Calculated properties

- CoSi2(111) (bare, Si-Co-Si termination), surface Si atom (bonded to 3 Co and 2 Si, and to O of the adsorbate; level with the adsorbate-free surface's top heavy atom) beside reacted EtCOOH (split into C3H5O (on Co and Si) and OH (on Si)), adsorbate coverage of 0.91 per nm²: r2SCAN+rVV10 (remark: other products may be lower) shortest Si–Co bond length 2.26 Å, d_max(Si–Co) 2.32 Å, min. Si-Si bond distance 2.57 Å, longest Si–Si bond 2.59 Å, Si–O bond length to the adsorbate 1.66 Å